When MgAcSnBr (R-3m) is calculated with vdW-DF2, the E_f is -1.13 eV/atom. When Nb3AuN (Pm-3m) is calculated with HSE06 (remark: doubtful: it includes the strain energy of another functional's geometry), the E_f is -0.60 eV/atom. When CoAl2 (P-62m) is calculated with PBEsol, the E_f is -0.41 eV/atom. We ran PET-MAD-S 1.6 (machine-learned potential) on ZrTiMoCu (F-43m) and found that its E_f is -0.10 eV/atom. We ran rVV10 on As4O2Se3S (P1) and found that its E_f is -0.49 eV/atom. When Ra2LaFeO6 (Fm-3m) is calculated with r2SCAN+rVV10 (remark: not the ground state), the E_f is -2.68 eV/atom. When PbGaAlS4 (P4/nbm) is calculated with LDA (remark: doubtful: it includes the strain energy of another functional's geometry), the E_f is -0.88 eV/atom. When BePbZnCdS4 (I-4) is calculated with PBEsol, the E_f is -0.67 eV/atom.